DFT results

LiIn2PS2 (I-4m2) by LDA (remark: doubtful: it includes the strain energy of another functional's geometry) -> E_form -0.74 eV per atom
Zr4Pt4PbGeSn2 (Cm) by PET-OMAD-S (machine-learned potential) -> Debye characteristic temperature from elastic data 279.9 K
MoWO5 (I4mm) by HSE06 -> density of electronic states g(E) within roughly 0.2 eV on either side of the Fermi level 0.321 states/eV per atom, Hill-averaged shear modulus G_H 55.16 GPa, aggregate Young's modulus Y (VRH) 148.9 GPa, single-crystal elastic constant C11 334.8 GPa, single-crystal elastic constant C12 195.4 GPa, single-crystal elastic constant C13 113.5 GPa
Tl2SnPbTe3 (Cm) by PBEsol (remark: without LO-TO splitting) -> ω_max(Γ) 138 cm-1
stannite Cu2CdSiTe4, -3% uniaxial deformation along [100], cell otherwise fixed by r2SCAN -> ΔE vs. the undeformed cell 6.076 meV/atom, σ (uniaxial, tension positive) -2.354 GPa
W2TaAl3 (Cmmm) by optB88-vdW -> lowest optical-branch frequency at the BZ center (negative for an imaginary mode) 66.35 cm-1
TaMoS3Te (P3m1) by LDA -> density of electronic states g(E) within roughly 0.2 eV on either side of the Fermi level 0.761 states/eV per atom, maximum site-projected spin moment 0.000 Bohr magnetons
GeS2 (P63/mmc) by LDA (remark: doubtful: it includes the strain energy of another functional's geometry) -> energy difference ΔE with respect to the I-42d phase 291.9 meV/atom